Calculated properties

r²SCAN run on NbTaRb₂O₆ (space group Fm3̄m) finished: electron density of states mass = 1.9 m_e, effective density of conduction states at 300 K = 6.7e+19 per cm³, distance to the next conduction band = 0.00 eV, hole mass = 2.1 m_e, hole density of states mass = 7.7 m_e, effective density of valence states at 300 K = 5.3e+20 per cm³
r²SCAN run on GaRh₂CaSi (space group P4/nmm) finished: electrons per atom (filled shells, Si 3p) = 2.9, band centre from the Fermi level (filled shells, Si 3p) = -3.88 eV
r²SCAN run on CuAl (space group P4/nmm) finished: field gradient Vzz (Cu) = -1.76 ×10²¹ V/m², field gradient's asymmetry (Cu) = 0.00, quadrupole coupling size (Cu) = 9.35 MHz, highest NQR line (Cu) = 4.68 MHz, field gradient Vzz (Al) = -1.51 ×10²¹ V/m², field gradient's asymmetry (Al) = 0.00
r2SCAN+rVV10 run on C5H6AgNO3 (space group P21) finished: electrons per atom (filled shells, N 2p) = 3.7, band centre from the valence band top (filled shells, N 2p) = -5.75 eV, electrons per atom (filled shells, H 1s) = 0.7, band centre from the valence band top (filled shells, H 1s) = -6.05 eV
r2SCAN + SOC run on Ca2C3 (space group Fdd2) finished: valence spin splitting = 2 meV, conduction spin splitting = 0.00 meV
r²SCAN run on Ga₄Cu₄Mg₃ (space group Immm) finished: mean Bader charge (Mg) = 1.58 e, mean Bader charge (Cu) = -0.94 e, mean Bader charge (Ga) = -0.24 e
r2SCAN+U run on Mn₂Ac₂BaO₇ (space group I4/mmm) finished: states at the Fermi level = 0.085 per eV per atom
r²SCAN run on ScAu5 (space group C2/m) finished: bulk modulus = 136 GPa
r²SCAN run on Ca2RhPt3Al4 (space group P-4m2) finished: unscreened plasma energy of free electrons = 4.36 eV, least unscreened plasma energy over polarisations = 3.84 eV, lowest plasmon = 14.91 eV, plasmonic quality −ε1/ε2 at 633 nm = 0.63, sunlight absorbed by an opaque piece = 34 %, daylight through a 10 nm film = 30 %
r²SCAN run on Ga₂Cu₂PtLa (space group Cmmm) finished: states at Fermi level with spin-orbit coupling = 0.54 per eV per atom
r²SCAN run on Ni₂TaZr (space group Amm2) finished: shear modulus = 43.5 GPa, Young's modulus = 121 GPa, Poisson ratio = 0.39, density = 10.5 g/cm³, hydrostatic bulk modulus = 180 GPa, universal anisotropy index = 9.1
r2SCAN+rVV10 run on YSbBr₆ (space group C2) finished: nearest neighbours (Y–Br) = 2.80 Å, nearest neighbours (Sb–Br) = 2.81 Å
r²SCAN run on Ag7ZnAl4 (space group C2/m) finished: wavelength (dip in reflectance) = 460 nm, reflectance (dip in reflectance) = 63 %
r²SCAN run on T-CuLa₂O₄ (space group I4/mmm) finished: electrons per atom (filled shells, La 5d) = 1.2, band centre from the valence band top (filled shells, La 5d) = -3.58 eV, electrons per atom (filled shells, La 4f) = 0.2, band centre from the valence band top (filled shells, La 4f) = -2.66 eV, electrons per atom (filled shells, Cu 3d) = 9.2, band centre from the valence band top (filled shells, Cu 3d) = -2.55 eV
r²SCAN run on ZnPdBaSi₂ (space group I4̄m2) finished: unscreened plasma energy of free electrons = 4.90 eV, least unscreened plasma energy over polarisations = 4.73 eV, lowest plasmon = 12.54 eV, sunlight absorbed by an opaque piece = 48 %, daylight through a 10 nm film = 34 %, width of hyperbolic range = 0.00 eV
r²SCAN run on Ir₃Ba₂As₄ (space group Fmmm) finished: electrons per atom (filled shells, Ba 5p) = 6.0, band centre from the Fermi level (filled shells, Ba 5p) = -14.19 eV, electrons per atom (filled shells, Ir 5d) = 8.0, band centre from the Fermi level (filled shells, Ir 5d) = -3.53 eV, electrons per atom (filled shells, As 4s) = 1.8, band centre from the Fermi level (filled shells, As 4s) = -11.49 eV